First-principles data

Compound  Symmetry  Case  Method  Result  measured
SnCoIn2  F-43m, cubic  -  r2SCAN  DOS within ~0.2 eV of E_F 0.943 states/eV per atom; avg. Fermi velocity v_F 4.152 10⁵ m/s  -
eta2-CuAl  -  -  PBEsol  DOS within ~0.2 eV of E_F 0.206 states/eV per atom  -
Ru8Pd  I4/mmm, tetragonal  -  MVS  DOS within ~0.2 eV of E_F 1.059 states/eV per atom  -
PtNiPdSi2  Pmc2_1, orthorhombic  -  rMS-RPBEl  DOS within ~0.2 eV of E_F 0.145 states/eV per atom  -
Pt2NbLi  P4/mmm, tetragonal  -  SCAN+rVV10  DOS within ~0.2 eV of E_F 0.535 states/eV per atom  -
Ni3IrCa2P4  P-4m2, tetragonal  under 4 GPa pressure  r2SCAN  DOS within ~0.2 eV of E_F 0.520 states/eV per atom  -
Al4Ag5  Immm, orthorhombic  -  SCAN+rVV10  DOS within ~0.2 eV of E_F 0.329 states/eV per atom  -
InBa2SbP  P2_1/m, monoclinic  under 2 GPa pressure  PBEsol  DOS within ~0.2 eV of E_F 0.504 states/eV per atom  -
Ir4MnMo3  Cmmm, orthorhombic  -  optPBE-vdW  DOS within ~0.2 eV of E_F 0.714 states/eV per atom; spin polarisation in the vicinity of the Fermi level 4.42 %; max. atomic spin moment m_s 2.256 μB  -
Ga4NAs2P  R3m  at 7.5 GPa  PBEsol  DOS within ~0.2 eV of E_F 0.066 states/eV per atom  -
In3AgNiRh  Amm2, orthorhombic  -  PBEsol  DOS within ~0.2 eV of E_F 0.427 states/eV per atom  -
Ir2Ni  Cmcm  -  PBEsol+SOC  DOS within ~0.2 eV of E_F 1.185 states/eV per atom  -
α-AuTi  -  (001) in-plane biaxial strain of +1%  HSE06  DOS within ~0.2 eV of E_F 0.399 states/eV per atom; avg. Fermi velocity v_F 5.697 10⁵ m/s  -
Ni2Fe3  P4/mmm, tetragonal  -  MGGAC  DOS within ~0.2 eV of E_F 0.674 states/eV per atom; spin polarisation in the vicinity of the Fermi level -62.49 %; max. atomic spin moment m_s 2.968 μB  Fe0.6Ni0.4 (alloy, Fm-3m): ordered moment = 2.44 μB (polycrystal, for Fe, 298 K, disordered, neutron scattering)
Al4Ni2RhIr  R-3m, rhombohedral  -  AM05  DOS within ~0.2 eV of E_F 0.560 states/eV per atom  -
GaTi4SiC2  P-6m2, hexagonal  lattice fixed to that of Ti4CdSiC2  r²SCAN+SOC  DOS within ~0.2 eV of E_F 0.384 states/eV per atom  -